hydroxylated α-cristobalite SiO2(101) (single silanols, 4.9 OH/nm²), band of the O-H stretch of weakly hydrogen-bonded OH bonded to Si (the lower in wavenumber of 2 such; 2 modes per cell) at the reacting site before the step O-HfCl3* + Me2NNH2 → O-HfCl2(NHNMe2)* + HCl (earlier: HfCl4 binds at O-H and loses Cl as HCl), A_cell = 1.6 nm²
functional: r2SCAN+rVV10
remark: such values missed their lab check in r2SCAN+rVV10
position of the band's lowest-lying mode in the harmonic approximation: 3705 cm^-1
harmonic frequency ω of the band's highest-frequency mode: 3721 cm^-1